Calculated properties

At the rev-vdW-DF2 level, ordered CoSeBr₀.₂₅Cl₀.₇₅ [P1] (remark: doubtful: it includes the strain energy of another functional's geometry) shows an alloy formation enthalpy from the C2/m parent compounds CoSeBr and CoSeCl of 1.854 meV per atom.